Within DFT-r2SCAN, a substitutional arsenic impurity at the germanium site (site 6 of 8) in SnGe2 (space group Cm, no. 8) (sublattice concentration 1/24) is found to have a substitution energy E_sub of 0.44 eV.